Calculated properties

WSSe, 2D form; GFN1-xTB (tight binding); effective mass of electrons: 0.43 m_0
Ca₂HfVO₆ (P4/mmm); GGA-PBE; total density of states (TDOS) at EF: 0.314 states/eV per atom; degree of spin polarisation around EF: 83.46 %
ilmenite-type ZnMnO₃; GGA-PBEsol; computed Eg^dir: 1.492 eV
LuGa2AlO6 (Cm); SevenNet-l3i5 (machine-learned potential); K0: 141 GPa